Simulation summary

| crystal | space group | system | functional | remark | result |
|---|---|---|---|---|---|
| zero-dimensional perovskite Cs4PbBr6 | No. 167 | In_Pb defect, 1/4 substitution | DFT (PBEsol) | - | energy of substitution 0.90 eV |
| Sr2Pt3Zn6 intermetallic | - | (10-10)-oriented slab, thickness t ≈ 13 Å (ordered-cell indices) | DFT (PBEsol) | - | vacuum work function 3.38 eV |
| tetragonal Ni2AgAl3 intermetallic | No. 123 | - | MACE-MPA-0 (machine-learned potential) | - | ΔE_f -0.45 eV/atom |
| InBP2 | P3m1 | Cd substituting for In (site 1 of 2), 1 in 8 | TASK | - | density of states within about 0.4 eV of the Fermi energy 0.098 states/eV per atom |
| orthorhombic ordered CsRbTe0.5Se0.5 | No. 74 | - | r2SCAN+D3(BJ) | doubtful: it includes the strain energy of another functional's geometry | ΔE_f -1.25 eV/atom |
| 2H-WSe2 | P63/mmc | Ir substituting for W, 1 in 8 | rVV10 | - | energy of substitution 2.56 eV |
| trigonal HfMoCN | No. 157 | Cr_Mo defect (6-fold site), 11.1% Cr substitution | v2-sregTM | - | density of states within about 0.4 eV of the Fermi energy 0.431 states/eV per atom |
| tetragonal MoNiCuAl intermetallic | No. 99 | Ag_Cu defect, 12.5% Ag substitution | DFT (PBEsol) | - | a-axis lattice constant 2.707 Å; lattice constant c 6.965 Å; mean dopant-site bond length (CN = 12) 2.705 Å; volume change per atom 1.488 % |